When a C atom (bonded to 2 H, N and C; C-N 1.46 Å, C-C 1.53 Å; one of 3 alike) of intact adsorbed Hf(NEtMe)4 on α-cristobalite SiO<sub>2</sub>(101) at a surface fluorine coverage of 4.9 nm⁻² (areal coverage of 0.61 per square nanometer) is calculated with r²SCAN ΔSCF on r²SCAN+rVV10 geometries (remark: not checked against measurements), the C 1s core-level shift with respect to C bound to 2 H, N and C in gaseous TEMAH is 0.52 eV, the initial-state C 1s binding-energy shift with respect to C bonded to 2 H, N and C in the gas-phase Hf(NEtMe)4 molecule is 1.08 eV and the C 1s final-state shift ΔE<sub>fs</sub>, referenced to C bonded to 2 H, N and C in the free Hf(NEtMe)4 molecule is -0.56 eV.